NbNiSi2Zr [C2/m, no. 12] was studied in PET-OMat-S (machine-learned potential), where its mean atomic volume equals 15.3 Å^3/atom.